{"compound": "gaseous Cu(nacnac)(SMe2)", "system": "name: (dimethyl sulfide)(N,N'-dimethyl-2,4-pentanediiminato)copper", "method": "binary-encounter-Bethe (BEB) theory on Hartree-Fock orbitals with an ωB97M-V threshold", "remark": "not checked against measurements", "total electron-impact ionization cross section at 50 eV [Å²]": 29.8, "total electron-impact ionization cross section at 70 eV [Å²]": 32.3, "total electron-impact ionization cross section at 100 eV [Å²]": 32.2, "total electron-impact ionization cross section at 200 eV [Å²]": 26.7, "total electron-impact ionization cross section at 500 eV [Å²]": 16.4, "total electron-impact ionization cross section at 1000 eV [Å²]": 10.2}
{"compound": "gaseous B(AsH3)", "system": "name: (arsine)boron", "method": "binary-encounter-Bethe (BEB) theory on G0W0 levels//ωB97X-D3(BJ)", "remark": "not checked against measurements", "total electron-impact ionization cross section at 50 eV [Å²]": 8.40, "total electron-impact ionization cross section at 70 eV [Å²]": 8.25, "total electron-impact ionization cross section at 100 eV [Å²]": 7.54, "total electron-impact ionization cross section at 200 eV [Å²]": 5.47, "total electron-impact ionization cross section at 500 eV [Å²]": 3.00, "total electron-impact ionization cross section at 1000 eV [Å²]": 1.76}
{"compound": "gaseous Sn(NEtMe)", "system": "name: (ethylmethylamido)tin", "method": "binary-encounter-Bethe (BEB) theory on G0W0 levels//ωB97X-D3(BJ)", "remark": "not checked against measurements", "total electron-impact ionization cross section at 50 eV [Å²]": 16.2, "total electron-impact ionization cross section at 70 eV [Å²]": 16.5, "total electron-impact ionization cross section at 100 eV [Å²]": 15.6, "total electron-impact ionization cross section at 200 eV [Å²]": 11.9, "total electron-impact ionization cross section at 500 eV [Å²]": 6.75, "total electron-impact ionization cross section at 1000 eV [Å²]": 4.04}
{"compound": "gaseous Co(tmeda)", "system": "name: (tetramethylethylenediamine)cobalt", "method": "binary-encounter-Bethe (BEB) theory on G0W0 levels//ωB97X-D3(BJ)", "remark": "not checked against measurements; a ground state's spin is unsure", "total electron-impact ionization cross section at 50 eV [Å²]": 28.5, "total electron-impact ionization cross section at 70 eV [Å²]": 29.8, "total electron-impact ionization cross section at 100 eV [Å²]": 29.1, "total electron-impact ionization cross section at 200 eV [Å²]": 23.6, "total electron-impact ionization cross section at 500 eV [Å²]": 14.4, "total electron-impact ionization cross section at 1000 eV [Å²]": 8.91}
{"compound": "gaseous Mo(vtms)(CO)4", "system": "name: tetracarbonyl(vinyltrimethylsilane)molybdenum", "method": "binary-encounter-Bethe (BEB) theory on Hartree-Fock orbitals with an ωB97M-V threshold", "remark": "not checked against measurements; a structure keeps a stray imaginary mode", "total electron-impact ionization cross section at 50 eV [Å²]": 28.7, "total electron-impact ionization cross section at 70 eV [Å²]": 31.1, "total electron-impact ionization cross section at 100 eV [Å²]": 30.9, "total electron-impact ionization cross section at 200 eV [Å²]": 25.2, "total electron-impact ionization cross section at 500 eV [Å²]": 15.1, "total electron-impact ionization cross section at 1000 eV [Å²]": 9.27}
{"compound": "gaseous MoO(OMe)2", "system": "name: dimethoxooxomolybdenum", "method": "binary-encounter-Bethe (BEB) theory on G0W0 levels//ωB97X-D3(BJ)", "remark": "not checked against measurements; a ground state's spin is unsure", "total electron-impact ionization cross section at 50 eV [Å²]": 15.3, "total electron-impact ionization cross section at 70 eV [Å²]": 16.5, "total electron-impact ionization cross section at 100 eV [Å²]": 16.4, "total electron-impact ionization cross section at 200 eV [Å²]": 13.5, "total electron-impact ionization cross section at 500 eV [Å²]": 8.19, "total electron-impact ionization cross section at 1000 eV [Å²]": 5.03}
{"compound": "gaseous Pt(CO)3(SMe2)", "system": "name: tricarbonyl(dimethyl sulfide)platinum", "method": "binary-encounter-Bethe (BEB) theory on G0W0 levels//ωB97X-D3(BJ)", "remark": "not checked against measurements", "total electron-impact ionization cross section at 50 eV [Å²]": 24.6, "total electron-impact ionization cross section at 70 eV [Å²]": 26.3, "total electron-impact ionization cross section at 100 eV [Å²]": 25.9, "total electron-impact ionization cross section at 200 eV [Å²]": 21.0, "total electron-impact ionization cross section at 500 eV [Å²]": 12.6, "total electron-impact ionization cross section at 1000 eV [Å²]": 7.70}
{"compound": "gaseous MgH(NiPr2)", "system": "name: (diisopropylamido)hydridomagnesium", "method": "binary-encounter-Bethe (BEB) theory on G0W0 levels//ωB97X-D3(BJ)", "remark": "not checked against measurements", "total electron-impact ionization cross section at 50 eV [Å²]": 22.8, "total electron-impact ionization cross section at 70 eV [Å²]": 23.8, "total electron-impact ionization cross section at 100 eV [Å²]": 22.8, "total electron-impact ionization cross section at 200 eV [Å²]": 17.7, "total electron-impact ionization cross section at 500 eV [Å²]": 10.2, "total electron-impact ionization cross section at 1000 eV [Å²]": 6.12}